According to PBEsol, F6MnSr in R-3m has an elastic constant C44 of 26.98 GPa, a maximum site-projected spin moment of 2.478 μB, a Hill-averaged Poisson ratio of 0.342, a polycrystalline P-wave velocity of 4.603 km s⁻¹, an aggregate shear-wave velocity VS of 2.256 km s⁻¹ and a Debye temperature from elastic wave velocities of 326.6 K.
According to HSE06, CuZnAs in P63mc has an elastic constant C44 of 20.36 GPa, a Hill-averaged Poisson ratio of 0.315, a polycrystalline P-wave velocity of 4.336 km s⁻¹, an aggregate shear-wave velocity VS of 2.252 km s⁻¹ and a Debye temperature from elastic wave velocities of 285.5 K.
According to SevenNet-l3i5 (machine-learned potential), Ni3YZn2 in P6/mmm has an elastic constant C44 of 56.41 GPa, a Hill-averaged Poisson ratio of 0.312, a polycrystalline P-wave velocity of 5.327 km s⁻¹, an aggregate shear-wave velocity VS of 2.786 km s⁻¹ and a Debye temperature from elastic wave velocities of 377.7 K.
At the PET-MAD-S 1.6 (machine-learned potential) level, Cd2MgS5Zn2 in R3m shows an elastic constant C44 of 17.66 GPa, a Hill-averaged Poisson ratio of 0.348, a polycrystalline P-wave velocity of 4.815 km s⁻¹, an aggregate shear-wave velocity VS of 2.326 km s⁻¹ and a Debye temperature from elastic wave velocities of 276.0 K.
According to MACE-MPA-0 (machine-learned potential), BaCu2Ga2Sr in P-3m1 has an elastic constant C44 of 21.31 GPa, a Hill-averaged Poisson ratio of 0.316, a polycrystalline P-wave velocity of 3.327 km s⁻¹, an aggregate shear-wave velocity VS of 1.726 km s⁻¹ and a Debye temperature from elastic wave velocities of 193.7 K.
According to MACE-MPA-0 (machine-learned potential), CaAg2Sn3 in P6/mmm has an elastic constant C44 of 3.67 GPa, a Hill-averaged Poisson ratio of 0.412, a polycrystalline P-wave velocity of 2.923 km s⁻¹, an aggregate shear-wave velocity VS of 1.131 km s⁻¹ and a Debye temperature from elastic wave velocities of 128.1 K.
At the MACE-MPA-0 (machine-learned potential) level, NiO6SSr in P312 shows an elastic constant C44 of 29.27 GPa, a Hill-averaged Poisson ratio of 0.301, a polycrystalline P-wave velocity of 6.255 km s⁻¹, an aggregate shear-wave velocity VS of 3.336 km s⁻¹ and a Debye temperature from elastic wave velocities of 483.8 K.
At the SevenNet-l3i5 (machine-learned potential) level, GaPbV4 in P4/mmm shows an elastic constant C44 of 53.22 GPa, a Hill-averaged Poisson ratio of 0.367, a polycrystalline P-wave velocity of 5.113 km s⁻¹, an aggregate shear-wave velocity VS of 2.345 km s⁻¹ and a Debye temperature from elastic wave velocities of 315.6 K.
At the SevenNet-l3i5 (machine-learned potential) level, CdMgMoO6Zn in R3 shows an elastic constant C44 of 45.29 GPa, a Hill-averaged Poisson ratio of 0.315, a polycrystalline P-wave velocity of 5.880 km s⁻¹, an aggregate shear-wave velocity VS of 3.058 km s⁻¹ and a Debye temperature from elastic wave velocities of 448.1 K.
According to PET-OMat-S (machine-learned potential), CuGaTa4 in I422 has an elastic constant C44 of 95.63 GPa, a Hill-averaged Poisson ratio of 0.290, a polycrystalline P-wave velocity of 4.669 km s⁻¹, an aggregate shear-wave velocity VS of 2.540 km s⁻¹ and a Debye temperature from elastic wave velocities of 330.7 K.
According to SevenNet-l3i5 (machine-learned potential), ClLaO2Pb in I4mm has an elastic constant C44 of 3.46 GPa, a Hill-averaged Poisson ratio of 0.300, a polycrystalline P-wave velocity of 2.627 km s⁻¹, an aggregate shear-wave velocity VS of 1.405 km s⁻¹ and a Debye temperature from elastic wave velocities of 165.8 K.
According to PBEsol, CNAS (Al3Ca3NbO14Si2) has an elastic constant C44 of 44.11 GPa, a Hill-averaged Poisson ratio of 0.321, a polycrystalline P-wave velocity of 6.897 km s⁻¹, an aggregate shear-wave velocity VS of 3.539 km s⁻¹ and a Debye temperature from elastic wave velocities of 519.0 K.